First-principles data

HSE06+D3(BJ) run on ordered GeS₀.₅Se₁.₅ (Cm, monoclinic), Te_Se center (site 3 of 3), 16.7% Te doping finished: theoretical largest energy gap near the Fermi level = 1.547 eV, theoretical E_gap (HOMO-LUMO) = 1.547 eV